Simulation summary

Calculations on B5P2AsBi2 (space group P1) with HSE06 yield a calculated band gap of 1.29 eV.
With r²SCAN, we obtain for a neutral Zr vacancy in Hf2Zr2N3 (space group P-1) (28-atom cell, from the pure elements) a formation energy of 3.01 eV.
With PBEsol+DMFT, we obtain for Fe replacing Al in B8 AlAs (1 in every 18 substituted) a largest lasting moment of a d shell in the paramagnet of 2.033 μB and a largest instantaneous moment of a d shell of 2.401 μB.
Calculations on Fe<sub>2</sub>P<sub>2</sub>O<sub>7</sub> (space group #14) with r²SCAN+rVV10 yield a largest spin moment on one atom of 3.518 μB.